With HSE06 hybrid DFT, we obtain for the Cu–S complex (Cu$_{Ga}$–S$_{As}$) in As1 Ga1 (in its lowest form at each charge) a transition level above the valence band top at a hydrostatic volume change of -1.5% (0/-1) of 0.230 eV, a transition level above the valence band top at a hydrostatic volume change of +1.5% (0/-1) of 0.237 eV, a transition level above the valence band top at -2% biaxial strain in the (001) plane in the most favourable orientation (0/-1) of 0.223 eV, a transition level above the valence band top at +2% biaxial strain in the (001) plane in the most favourable orientation (0/-1) of 0.170 eV, a transition level above the valence band top at -1% strain under uniaxial stress along [110] in the most favourable orientation (0/-1) of 0.225 eV and a transition level above the valence band top at +1% strain under uniaxial stress along [110] in the most favourable orientation (0/-1) of 0.217 eV.